Computed values

Na3LiS4 (space group P-6m2), (11-20) surface, 10.8 Å film
functional: SevenNet-l3i5 (machine-learned potential)
surface energy: 0.30 J/m²

clausthalite (lead monoselenide)
functional: LDA
formation energy: -0.53 eV per atom
experiment: formation enthalpy -102.9 kJ/mol (298 K)

ZrTaSi4 (space group F222)
functional: GGA-PBEsol
density of states within about 0.4 eV of the Fermi level: 0.241 states/eV per atom

TaV3 (space group Fm-3m, #225)
functional: GGA-PBEsol
density of states within about 0.4 eV of the Fermi level: 1.548 states/eV per atom
Drude plasma energy (mean over directions): 7.727 eV
resistivity times mean free path, ρλ (mean over directions): 3.784 10⁻¹⁶ Ω m²
energy of mixing from V and Ta in the Im-3m structure: 47.40 meV/atom

ordered Mg0.25Cd0.25Zn0.5S (space group P3m1, #156), (11-20) slab, t_film = 5.9 Å
functional: r²SCAN
ionization energy: 6.33 eV

HfZrSi2O8 (space group I-4m2), neutral O vacancy (site 1 of 2), 36-atom cell, from the pure elements
functional: GGA-PBEsol
formation energy: 5.78 eV

In2GaSe2S (space group Cm, #8)
functional: MACE-MPA-0+D3(BJ) (machine-learned potential)
remark: without LO-TO splitting
highest zone-center phonon: 283 cm⁻¹

α-manganese monotelluride, (11-20) slab, t_film = 4.2 Å
functional: SevenNet-l3i5 (machine-learned potential)
remark: not the ground state
surface energy: 0.21 J/m²

C49-titanium disilicide, (001) slab, t_film = 7.2 Å
functional: LDA
remark: doubtful: it includes the strain energy of another functional's geometry
surface energy: 1.97 J/m²

ordered Hf0.5Zr0.25Ti0.25N (space group P2/m, #10), niobium on the titanium site, 1 out of 4
functional: GGA-PBE
substitution energy: 1.12 eV

ordered In0.5Ga0.5P0.5As0.5 (space group P3m1, #156)
functional: GGA-PBEsol
remark: doubtful: the gap is so narrow that the bands may be crossed or inverted
theoretical smallest direct gap: 0.035 eV

BP (boron monophosphide), sulfur on the phosphorus site in a sheet, 1 out of 16
functional: MS2
remark: doubtful
net spin moment of the cell: 1 μB

wurtzite gallium monoarsenide, neutral fluorine interstitial, 36-atom host supercell
functional: GGA-PBEsol
largest shift of a host atom: 0.199 Å

ZrNbC2 (space group R-3m, #166), (11-20) slab, t_film = 4.8 Å
functional: optB88-vdW
remark: doubtful: it includes the strain energy of another functional's geometry
surface energy: 3.46 J/m²

sphalerite-type cadmium(II) telluride, (110) slab, t_film = 13.6 Å
functional: LDA
theoretical band gap: 1.18 eV
experiment: bulk CdTe (F-43m): band gap 1.44 eV (298 K)

TiMoFe2 (space group P4/mmm, #123), (110) slab, t_film = 6.3 Å
functional: PET-OMat-S (machine-learned potential)
surface energy: 2.43 J/m²

PbSiGe2 (space group R3m, #160)
functional: SCAN
density of states within about 0.4 eV of the Fermi level: 0.142 states/eV per atom

ordered Hf0.5Ti0.5O2 (space group I-4m2, #119)
functional: GGA-PBEsol
theoretical widest gap near the Fermi level: 2.260 eV
theoretical gap between filled and empty levels: 2.260 eV
experiment: Hf0.5Ti0.5O2 (orthorhombic, Pbcn): optical gap 3.42 eV (film, annealed, indirect allowed transition, XPS Hf:Ti 0.38:0.62, optical absorption)

R8 elemental tin, (11-20) slab, 18.3 Å thick hydrogen-passivated film
functional: r²SCAN
density of states within about 0.2 eV of the Fermi level: 0.043 states/eV per atom

GaAlPSb (space group R3m), Pb substituting for Ga, 1 in 7
functional: GGA-PBEsol
lattice constant a: 4.097 Å
lattice constant c: 20.72 Å
mean distance from the doped site to its 4 nearest neighbours: 2.788 Å
change in volume per atom: 1.897 %

ZnWO4 (space group P2/c)
functional: HSE06@PBE
theoretical smallest direct gap: 4.717 eV

α-titanium (space group P63/mmc, #194), (10-10) slab, t_film = 7.6 Å
functional: PET-OMat-S (machine-learned potential)
surface energy: 1.79 J/m²
experiment: Ti (P63/mmc): mean surface energy 1.7 J/m²

fcc iridium, substitutional cobalt atom, 1 out of 27
functional: GGA-PBEsol
remark: doubtful
substitution energy: 0.14 eV

InAl2P3 (space group I-4m2, #119), germanium on the indium site, 1 out of 5
functional: GGA-PBE
remark: doubtful: the moment doesn't fit the electron count, so bands are partly filled on this k-mesh
theoretical widest gap near the Fermi level: 1.560 eV
theoretical gap between filled and empty levels: 0.000 eV